formula  space group  case  theory  result
MgCo4(P2O7)4  P1  -  r2SCAN+U  hole mass (at 13° from the normal to the ab plane) 2.9 m_e; hole mass (at 13° from b) 8.3 m_e; hole mass (at 14° from a) 29 m_e
hexagonal Al2La6Ni  P-62m  -  r2SCAN  reflectance (450 nm) 63 %; reflectance (550 nm) 65 %; reflectance (633 nm) 69 %; reflectance (650 nm) 68 %
rhombohedral AlPd4Sn2Sr  R-3m  -  r2SCAN  colour CIELAB (L*) 82; colour CIELAB (a*) -1; colour CIELAB (b*) 21; colour CIELAB (C*) 21
Mg2Ir3PtSn4  P-4m2  -  r2SCAN  states at the Fermi level per eV per atom of its element (Pt 5d) 0.20; states at the Fermi level per eV per atom of its element (Ir 5d) 0.54; states at the Fermi level per eV per atom of its element (Sn 5s) 0.054; states at the Fermi level per eV per atom of its element (Sn 5p) 0.38
orthorhombic Br7CsK2Sn2  Imm2  -  r2SCAN+rVV10 shifted to the HSE06 gap  refractive index at 589 nm (along a) 2.66; refractive index at 589 nm (along b) 2.18; refractive index at 589 nm (along c) 2.05
LiCmOSe  P4/nmm  -  r2SCAN  net moment 0.00 μB per formula unit
tetragonal CrGe3Pt4Sr2  P-4m2  -  r2SCAN  net moment 0.00 μB/atom
monoclinic FrMn5Se8  C2/m  -  r2SCAN  plasma frequency 1.49 eV; rms Fermi velocity 1.94 ×10⁵ m/s; resistivity times mean free path 50.2 ×10⁻¹⁶ Ω m²; lowest plasma frequency 1.18 eV; highest plasma frequency 1.88 eV; resistivity times mean free path along best axis 38.4 ×10⁻¹⁶ Ω m²
orthorhombic LiSe4UY  Imma  -  HSE06  computed band gap 2.22 eV
rhombohedral Br6GeLi2Pb  R3  -  r2SCAN+rVV10  mean electron mass 1.20 m_e
orthorhombic Sb2Sc5Te2  Cmce  -  r2SCAN  volume 23.8 Å³/atom
tetragonal CoGaSc2Se  P4/nmm  -  r2SCAN  plasma frequency 2.64 eV; rms Fermi velocity 3.27 ×10⁵ m/s; resistivity times mean free path 24.0 ×10⁻¹⁶ Ω m²; lowest plasma frequency 1.60 eV; highest plasma frequency 3.03 eV; resistivity times mean free path along best axis 18.1 ×10⁻¹⁶ Ω m²
MnRu4Al3  Pmmm  -  r2SCAN  interband ε2 (0.5 eV) 63; interband ε2 (0.75 eV) 39; interband ε2 (1 eV) 44; interband ε2 (1.25 eV) 34; interband ε2 (1.5 eV) 19; interband ε2 (2 eV) 12
orthorhombic Ag2Ga9Mg3  Immm  -  r2SCAN  interband ε2 (3 eV) 17; interband ε2 (5 eV) 3.1
rock-salt LaSb  -  -  r2SCAN+rVV10  band centre from the Fermi level (filled shells, Sb 5p) -1.62 eV
orthorhombic AgCoO4Pa  Imma  -  r2SCAN+U shifted to the HSE06 gap  refractive index at 589 nm (along a) 2.10; refractive index at 589 nm (along b) 2.29; refractive index at 589 nm (along c) 2.25
triclinic Ho2O14S2Te2Zn  P-1  -  r2SCAN  electron mass (at 5° from [11−1]) 1.2 m_e; electron mass (at 24° from [1−11]) 4.6 m_e; electron mass (at 4° from [1−1−1]) 14 m_e
C4H8BF4LiO  P21/c  -  r2SCAN+rVV10  elastic constant (C46) 2.4 GPa
cubic Al20ScV2  Fd-3m  -  r2SCAN  permittivity at 633 nm (ε1) -8.1; permittivity at 633 nm (ε2) 29
monoclinic BiCaGaO5  C2/c  -  r2SCAN  field gradient Vzz (Ca) 6.49 ×10²¹ V/m²; field gradient's asymmetry (Ca) 0.23; quadrupole coupling size (Ca) 6.40 MHz; highest NQR line (Ca) 1.36 MHz; field gradient Vzz (Bi) 7.46 ×10²¹ V/m²; field gradient's asymmetry (Bi) 0.31
monoclinic K3Pb2RbZn2  Pm  -  r2SCAN  r2SCAN gap without the coupling 0.42 eV
full-Heusler Co2SnV  -  119Sn Mössbauer effect  r2SCAN  isomer shift against CaSnO3 or SnO2 (Sn) 1.12 mm/s; quadrupole splitting (Sn) 0.00 mm/s
rhombohedral BiF12K6  R-3  -  r2SCAN  magnetisation 0.029 T; spin polarisation at Fermi level -100 %
cubic Cd4Cs3F12  Im-3m  -  r2SCAN  interband ε2 (0.5 eV) 0.73; interband ε2 (0.75 eV) 0.18; interband ε2 (1 eV) 0.32; interband ε2 (1.25 eV) 0.35; interband ε2 (1.5 eV) 0.18; interband ε2 (2 eV) 0.01